DFT results

## BaMgCd (space group P-6m2, #187)
DFT (PBEsol) results
volume per atom: 31.8 Å3/atom